Compound; Functional; tin–carbon distance across the broken bond in the product [angstrom]; Sn–C Mayer bond order in the product (broken bond); Newly formed Sn–Si bond distance in the product [angstrom]; MBO of the newly formed Sn–Si bond in the product; Newly formed Si–C bond distance in the product [angstrom]; MBO of the newly formed Si–C bond in the product
bimolecular gas-phase insertion step SiHCl + Sn(CH₃)₄ → Sn(SiHClCH₃)(CH₃)₃; ωB97X-D3(BJ); 3.70; 0.00; 2.53; 0.86; 1.87; 1.13